Computed values

formula & case & functional & remark & highest Γ-point optical phonon frequency (40-atom cell, without LO-TO splitting) [cm^-1] \\
\hline
perovskite BaTiO$_3$ with 4 Ba replaced by Ca and 4 Ti by Zr in a supercell of 8 formula units & space group P1, single quasi-random configuration, relaxed stress-free cell & DFT (PBEsol) & not checked against measurements & 795 \\